Calculated properties

Crystal & Case & Method & Remark & Result \\
\hline
Mo(CO)6(ads) on CO-precovered Mo(110) with a CO areal density of 4.6 × 10^14 cm⁻² & cell cross-section 1.75 nm^2 & rev-vdW-DF2 & this method missed its lab check on clean surfaces & adsorption energy E$_{ads}$ (negative = bound) -4.41 eV; ΔΔE_ads vs. clean surface (positive = weaker binding) 0.28 eV \\
dried amorphous SiO$_2$ with strained, exposed Si sites, 1.4 free OH/nm² and adsorbed W(CO)$_6$ & intact molecule, surface coverage 0.69 nm^-2 & rev-vdW-DF2//r²SCAN+rVV10 & the same calculation in r2SCAN+rVV10 missed its lab check; one small patch, and a learned potential made the glass; the surface is metastable, as it has a lower form & adsorption energy (negative if bound) -0.52 eV \\
CH3 adsorbed on Al-terminated γ-TiAl(110) & - & rev-vdW-DF2 & this method missed its lab check & adsorption energy E$_{ads}$ (negative = bound) -1.87 eV; ΔE$_{form}$ (ref. CH$_4$(g) and H$_2$(g)) 0.59 eV \\
TaCp(CO)4 adsorbed on Al-terminated Al3Ta(110) & - & r²SCAN+rVV10//rev-vdW-DF2 & the same calculation in rev-vdW-DF2 missed its lab check & adsorption energy E$_{ads}$ (negative = bound) -0.93 eV; E$_{form}$ using solid Ta and CH$_4$, H$_2$O and H$_2$ gases as references 13.89 eV \\
MgCp2 adsorbed on Ir(111), with a quarter layer of O in fcc hollows (2×2) & coverage 0.98 per nm², intact & vdW-DF2 & not checked against measurements; partly dissociated, with a bond stretched by over 18% & adsorption energy (negative if bound) -1.35 eV \\
SiH(NMe2)3 adsorbed on Si(110), with one H on each top Si atom & intact molecule, surface coverage 0.80 nm^-2 & RPBE-D3//r²SCAN+rVV10 & not checked against measurements & adsorption energy (negative if bound) -0.51 eV \\
bis(N,N'-diisopropylacetamidinato)iron adsorbed on hydroxylated α-Al2O3(0001), with 15.3 bridging OH per nm² & intact molecule, surface coverage 0.73 nm^-2 & r²SCAN+rVV10 & not checked against measurements & adsorption energy (negative if bound) -1.25 eV \\
benzene adsorbed on fluorinated monoclinic HfO2(-111), with 18.3 F per nm² & intact molecule, surface coverage 0.76 nm^-2 & ωB97M-V//r²SCAN+rVV10 & not checked against measurements; the surface is metastable, as it has a lower form & adsorption energy (negative if bound) -0.61 eV \\
hexafluoroacetylacetone (enol) adsorbed on bare C54-TiSi2(001) & intact molecule, surface coverage 0.64 nm^-2 & rev-vdW-DF2 & not checked against measurements; the thin slab distorts; the surface is metastable, as it has a lower form & adsorption energy (negative if bound) -3.06 eV \\
(benzene)(1,3-cyclohexadiene)ruthenium adsorbed on bare TiN(100) & intact molecule, surface coverage 0.86 nm^-2 & rev-vdW-DF2 & the same calculation in r2SCAN+rVV10 missed its lab check; partly dissociated, with a bond stretched by over 18% & adsorption energy (negative if bound) -0.84 eV \\
ZrCl$_4$ on hydroxylated β-Ga$_2$O$_3$(010) with 5.8 μ1-OH and 5.8 bridging OH per nm² & intact molecule, surface coverage 0.73 nm^-2 & HSE06-D3//r²SCAN+rVV10 & not checked against measurements; partly dissociated, with a bond stretched by over 18%; at best metastable, as a reacted form is lower in r2SCAN+rVV10 & adsorption energy (negative if bound) -2.50 eV \\
cyclo[C(CH$_2$CH$_3$)(SiI$_3$)CHCHCHCH] adsorbed on the mixed Ru/Si-terminated (110) surface of CsCl-type RuSi & - & rev-vdW-DF2 & this method missed its lab check & adsorption energy E$_{ads}$ (negative = bound) -1.42 eV; formation energy referenced to gas-phase CH$_4$, SiH$_4$, HI and H$_2$ 3.58 eV \\
H adatom on clean amorphous InGaZnO$_4$ & areal density of adsorbates: 0.86 nm⁻² & rev-vdW-DF2//r²SCAN+rVV10 & not checked against measurements; a self-trapped state could be lower; the gap nearly closes, so it's sensitive to the cell and method; one small patch, and a learned potential made the glass & adsorption energy (negative if bound) -3.16 eV; adsorption energy with respect to 1/2 H$_2$(g) -0.74 eV \\
ZnMe2 adsorbed on β-Si3N4(0001) with 6.0 NH2 and 6.0 NH per nm² & intact molecule, surface coverage 0.67 nm^-2 & ωB97M-V//r²SCAN+rVV10 & not checked against measurements & adsorption energy (negative if bound) -0.61 eV \\
RuCp2 adsorbed on bare Ge(100), with buckled dimers (p(2×2)) & intact molecule, surface coverage 0.78 nm^-2 & HSE06-D3//r²SCAN+rVV10 & the same calculation in r2SCAN+rVV10 missed its lab check; partly dissociated, with a bond stretched by over 18% & adsorption energy (negative if bound) -1.30 eV \\
CpH adsorbed on Ru(10-15) & - & rev-vdW-DF2 & this method missed its lab check & adsorption energy E$_{ads}$ (negative = bound) -2.83 eV; ΔE$_{form}$ (ref. CH$_4$(g) and H$_2$(g)) 3.17 eV \\